First-principles data

K2 Ni1 P1 (space group Cmcm) (u: 5.5, double counting: fixed, kelvin: 600) was studied in PBEsol+DMFT at 600 K with U = 5.5 eV and a fixed double counting, where its minimum of the magnetic-ion character at the VBM and at the CBM (DMFT, 0 if gapless or if the gap is set by a wide band) equals 0.00 %.